Computed values

At the MGGAC level, La3ZrO (Pm-3m) shows a density of electronic states g(E) within roughly 0.4 eV on either side of the Fermi level of 1.000 states/eV per atom.